{"formula": "gaseous ReO(NH2)", "case": "name: amidooxorhenium", "xc": "PBE0-D3(BJ)//ωB97X-D3(BJ)", "E_elec(S = 2) − E_elec(S = 1) [eV]": 0.33}
{"formula": "gaseous RuCl2(NH2)⁻", "case": "triplet, anion of: amidodichlororuthenium", "xc": "PBE0-D3(BJ)//ωB97X-D3(BJ)", "E_elec(S = 2) − E_elec(S = 1) [eV]": 0.15}
{"formula": "gaseous Mo(OMe)3⁻", "case": "triplet, anion of: trimethoxomolybdenum", "xc": "ωB97M-V//ωB97X-D3(BJ)", "E_elec(S = 2) − E_elec(S = 1) [eV]": 0.18}
{"formula": "gaseous V(SH)2⁺", "case": "triplet, cation of: bis(sulfanyl)vanadium", "xc": "r²SCAN-D4//ωB97X-D3(BJ)", "E_elec(S = 2) − E_elec(S = 1) [eV]": 0.83}
{"formula": "gaseous RhClBr⁺", "case": "triplet, cation of: bromochlororhodium", "xc": "ωB97M-V//ωB97X-D3(BJ)", "remark": "a ground state's spin is unsure", "E_elec(S = 2) − E_elec(S = 1) [eV]": 0.10}
{"formula": "gaseous Ru(dmpd)⁻", "case": "triplet, anion of: (2,4-dimethylpentadienyl)ruthenium", "xc": "PBE0-D3(BJ)//ωB97X-D3(BJ)", "E_elec(S = 2) − E_elec(S = 1) [eV]": 0.37}
{"formula": "gaseous IrI2⁺", "case": "triplet, cation of: iridium diiodide", "xc": "r²SCAN-D4//ωB97X-D3(BJ)", "remark": "a ground state's spin is unsure", "E_elec(S = 2) − E_elec(S = 1) [eV]": -0.10}
{"formula": "gaseous VI2⁺", "case": "triplet, cation of: vanadium diiodide", "xc": "PBE0-D3(BJ)//ωB97X-D3(BJ)", "E_elec(S = 2) − E_elec(S = 1) [eV]": 0.49}
{"formula": "gaseous FeH(CO)2⁺", "case": "triplet, cation of: dicarbonylhydridoiron", "xc": "PBE0-D3(BJ)//ωB97X-D3(BJ)", "remark": "a ground state's spin is unsure; a structure keeps a stray imaginary mode", "E_elec(S = 2) − E_elec(S = 1) [eV]": 0.18}
{"formula": "gaseous ReF3", "case": "name: rhenium trifluoride", "xc": "ωB97M-V//ωB97X-D3(BJ)", "E_elec(S = 2) − E_elec(S = 1) [eV]": 0.28}
{"formula": "gaseous MnCp2⁺", "case": "triplet, cation of: bis(cyclopentadienyl)manganese", "xc": "r²SCAN-D4//ωB97X-D3(BJ)", "E_elec(S = 2) − E_elec(S = 1) [eV]": 0.62}
{"formula": "gaseous MoCpMe", "case": "name: (cyclopentadienyl)(methyl)molybdenum", "xc": "ωB97M-V//ωB97X-D3(BJ)", "E_elec(S = 2) − E_elec(S = 1) [eV]": 0.32}